Compound; Symmetry; Case; Functional; Remark; Result; experiment
Li7TaO6 (lithium tantalum oxide); No. 146; -; r2SCAN; -; hole mass (harmonic mean over directions) 1.171 m_e; -
Tl-In compound TlIn2; No. 191; lattice parameters set to TlBi2 values; PBE; doubtful: differences from other cells or methods may come from unequal k-meshes, smearings or other settings; lowest optical phonon at the zone centre (negative if imaginary) 29.79 cm⁻¹; -
rock-salt LiCl; Fm-3m; +2% uniaxial strain along [111]; r2SCAN; -; "lattice constant a 5.139 Å; density 2.075 g/cm³; mean transverse strain -0.375 %"; "unstrained LiCl (Fm-3m): density = 2.1 g/cm³ (298 K); unstrained LiCl (rock-salt (B1), Fm-3m): a = 5.13 Å (298 K)"
Ca-Mg-La compound CaMg4La; No. 216; -; PBE+U; -; density of states within about 0.2 eV of the Fermi level 0.667 states/eV per atom; -